Simulation summary

| Compound | Symmetry | System | Theory | Remark | Result |
|---|---|---|---|---|---|
| Ca1 Rh2 Si2 | I4/mmm | - | optB88-vdW | - | DOS within ~0.4 eV of E_F 0.350 states/eV per atom |
| Ge3Si8C | Cm | neutral Ge vacancy (next to 1 C), 36-atom cell | HSE06 | - | DOS within ~0.4 eV of E_F 0.112 states/eV per atom |
| Ir2 Np1 Si2 | P4/nmm | - | MS1 | not the ground state | DOS within ~0.4 eV of E_F 0.894 states/eV per atom; near-E_F spin polarization 45.07 %; largest single-site spin moment (m_max) 3.376 Bohr magnetons |
| V3W5 | Im-3m | Mo substituting for W (next to 8 W), 1 in 20 | r2SCAN+SOC | - | DOS within ~0.4 eV of E_F 0.612 states/eV per atom |